B2 FeCo, double counting: fixed, bands: pbesol, kelvin: 600
functional: PBEsol+DMFT at 600 K with a fixed double counting
magnetic-ion PDOS normalized to the total DOS at the poorer DMFT gap edge (0 when the gap is absent or determined by a wide band): 0.00 %